| Crystal | Space group | Case | Theory | Remark | Result |
|---|---|---|---|---|---|
| Ni6AgAu | P4/mmm | no spin | optB86b-vdW | - | density of states within about 0.2 eV of the Fermi energy 2.388 states/eV per atom |
| Ti$_3$RuZn$_2$ | P4/mmm, No. 123 | ε_[001] = +1%, uniaxial | WC | - | density of states within about 0.2 eV of the Fermi energy 0.473 states/eV per atom |
| Na2ScTiO4 | P2/m | - | LAK | doubtful | density of states within about 0.2 eV of the Fermi energy 0.239 states/eV per atom |
| Pt | R-3m | +1% biaxial strain in the (0001) plane | PBEsol | - | density of states within about 0.2 eV of the Fermi energy 1.911 states/eV per atom; Fermi-surface average of v$_F$ 3.296 10⁵ m/s; strain energy per atom 3.909 meV atom⁻¹; average in-plane normal stress (+ tensile, − compressive) 3.409 GPa |